Computed values

[r2SCAN meta-GGA] Fe6NiIr (P4/mmm, No. 123): unscreened plasma energy of free electrons = 4.91 eV, least unscreened plasma energy over polarisations = 4.72 eV, lowest plasmon = 15.50 eV, plasmonic quality −ε1/ε2 at 633 nm = 0.26, sunlight absorbed by an opaque piece = 35 %, daylight through a 10 nm film = 21 %
[r2SCAN meta-GGA] WNiSi (Pnma, No. 62): unscreened plasma energy of free electrons = 2.11 eV, least unscreened plasma energy over polarisations = 1.69 eV, lowest plasmon = 23.20 eV, sunlight absorbed by an opaque piece = 46 %, daylight through a 10 nm film = 22 %, width of hyperbolic range = 0.00 eV